Simulation summary

monoclinic Hf₃ZrN (space group Cm) / r²SCAN+rVV10 / shear modulus G: 72 GPa / tensile modulus: 185 GPa
TiNiSi-type MnNiSi / r2SCAN / shear modulus G: 89 GPa / tensile modulus: 224 GPa
tetragonal Cd₂TeS (space group I4̄2d) / r²SCAN+rVV10 / shear modulus G: 15 GPa / tensile modulus: 41 GPa
triclinic Ag₁₆Hg₈Ge₇WS₃₂ (space group P1) / r2SCAN / shear modulus G: 14 GPa / tensile modulus: 40 GPa